DFT results

Rb2 Sb2 Te6 Zr1 (C2/m) by r2SCAN+rVV10 => shear modulus of elasticity 15 GPa, Young modulus 37 GPa
(10-12)-oriented Co1 Ge3 Ni5 surface (P6_3/mcm) by DFT-r2SCAN => γ_surf 1.62 J m⁻²
Li6Si2O7 (hexalithium disilicate) (R-3) by DFT-r2SCAN => bulk elastic modulus 74 GPa
B6 Fe4 O13 (I-42m) by r2SCAN+U => shear modulus of elasticity 76 GPa, Young modulus 202 GPa
Ba2 Co1 O4 (P2_1/c) by r2SCAN+U => formation energy per atom -2.26 eV/atom
Cs1 Mg1 Sb1 (P4/nmm) by DFT-HSE06 => computed E_g (direct) 1.43 eV, computed fundamental gap including spin–orbit effects 1.11 eV
(1 1 -1)-oriented Pt1 Zn3 surface (Cm) by DFT-r2SCAN => γ_surf 1.31 J m⁻²
Cs8 O35 Te1 Ti12 Zr4 (P1) by DFT-r2SCAN => volume per atom 18.5 Å3/atom